Computed values

Crystal  Symmetry  System  Method  Heat of solution of Ge on Si's site [eV]  Heat of solution of Ge on Si's site at saturation [eV]  Change of volume by one atom of Ge on Si's site [Å³]
HfRhSi  Pnma  dilute Ge solute  r2SCAN  -0.92  -0.01  2.1